* diamond cubic Si, sodium at an interstitial site, charge +1: DFT (PBEsol) (remark: its small supercell probably lowers the symmetry) d_Na–Si (4 nearest Si) 2.50 Å, k_stretch(Na–Si) for the 4 nearest Si atoms 4.5 eV/Å², d(Na–Si) for the 5th–10th nearest Si atoms 2.77 Å, radial spring constant between sodium and the 5th to 10th closest silicon atoms 2.1 eV/Å²